DFT results

Crystal  Symmetry  Functional  Result
VMoB4  P-6m2, no. 187  PET-OMat-S (machine-learned potential)  c44 216.4 GPa
Sc3InN4  R-3m, no. 166  PBE  computed direct band gap 1.671 eV